First-principles data

Ba2Au6Ge3 in No. 157, neutral Ge monovacancy, 33-atom cell, from the pure elements / r2SCAN meta-GGA / ΔEf: 0.40 eV
LiSbS2 in No. 148, neutral S monovacancy (5-fold site), 48-atom cell, from the pure elements / r2SCAN meta-GGA / ΔEf: 1.78 eV
Ba2Ag4Sn3Bi in No. 115, neutral Ba on the Ag site (site 2 of 3), 30-atom cell, from the pure elements / PET-OMAD-S (machine-learned potential) / ΔEf: 1.00 eV
TaRhNi4 in No. 216, neutral Ta monovacancy, 24-atom cell, from the pure elements / AM05 (remark: doubtful: it includes the strain energy of another functional's geometry) / ΔEf: 6.04 eV
Rb3NaBe2F8 in P-3m1, neutral Na interstitial, 28-atom cell, from the pure elements / r2SCAN+D4 / ΔEf: 2.81 eV
CdZn4Se4Te in No. 8, neutral Se monovacancy (site 1 of 4), 30-atom cell, from the pure elements / HSE06 hybrid DFT (remark: doubtful: it includes the strain energy of another functional's geometry) / ΔEf: 3.29 eV
TaAu5 in No. 123, neutral Ta monovacancy, 24-atom cell, Au-rich / r2SCAN+SOC (remark: doubtful: it includes the strain energy of another functional's geometry) / ΔEf: 1.15 eV
CdZn3Se2Te2 in No. 25, neutral Cd monovacancy, 32-atom cell, from the pure elements / HSE06 hybrid DFT (remark: doubtful: it includes the strain energy of another functional's geometry) / ΔEf: 2.66 eV
In2Al5Sb7 in No. 44, neutral Al on the In site, 28-atom cell, from the pure elements / HSE06 hybrid DFT (remark: doubtful: it includes the strain energy of another functional's geometry) / ΔEf: -0.17 eV
MgZn3O4 in No. 65, neutral O monovacancy (next to 1 Mg and 5 Zn), 32-atom cell, from the pure elements / HSE06 hybrid DFT / ΔEf: 4.74 eV
In4GaAl3N8 in Cm, neutral N vacancy (site 3 of 8), 32-atom cell, from the pure elements / rVV10 (remark: doubtful: it includes the strain energy of another functional's geometry) / ΔEf: 3.84 eV
FeCoSn4 in No. 97, neutral Sn monovacancy, 24-atom cell, from the pure elements / BEEF-vdW (remark: doubtful: it includes the strain energy of another functional's geometry) / ΔEf: 0.89 eV
LaYAuSi3 in No. 69, neutral native Si interstitial, 24-atom cell, from the pure elements / DFT (PBEsol) / ΔEf: 2.15 eV
Sn3Ge3Si4 in No. 8, neutral Ge monovacancy (next to 1 Ge, 1 Si and 2 Sn), 30-atom cell, from the pure elements / SCAN (remark: doubtful: it includes the strain energy of another functional's geometry) / ΔEf: 2.22 eV
Co4NiVS8 in No. 160, neutral Ni on the S site (next to 4 Co), 28-atom cell, from the pure elements / PET-OMat-S (machine-learned potential) / ΔEf: 2.73 eV
WRh6Sn in P4/mmm, neutral Rh vacancy (next to 8 Rh and 4 Sn), 32-atom cell, from the pure elements / rev-vdW-DF2 (remark: doubtful: it includes the strain energy of another functional's geometry) / ΔEf: 0.91 eV